Computed values

PBEsol on HSE06 geometries predicts that a C dangling bond (backed by three Si) (charge 0; spin moment 1 μB; 1.0 Å into the 4H-SiC from the interface at the C face (000-1) of 4H-SiC; nearest its centre are C at 0.0 Å, Si at 1.8 Å and Si at 1.8 Å) in a stack of SiO2/4H-SiC (polar faces, model 4) (remark: atoms' shifts narrowly missed their lab check; one small model of the interface) has an initial-state shift in the 1s binding energy of one carbon atom caused by the defect centered 0.0 Å away of 0.44 eV, a mean initial-state Si 2p core-electron binding energy shift (ΔCEBE) induced by the defect on 2 atoms lying 1.8 Å from its centre, the lower in value of 2 classes at that radius of -0.07 eV, a defect-induced initial-state Si 2p binding-energy shift for one atom 1.8 Å from the defect center (higher-valued of 2 site types at that distance) of 0.00 eV, a mean defect-induced chemical shift of the carbon 1s binding energy (initial state, 2 atoms at 2.9 Å from the defect centre) of 0.08 eV, an initial-state shift in the 2p binding energy of one silicon atom caused by the defect centered 2.9 Å away of 0.03 eV and a mean defect-induced chemical shift of the carbon 1s binding energy (initial state, 2 atoms at 3.0 Å from the defect centre) of -0.03 eV.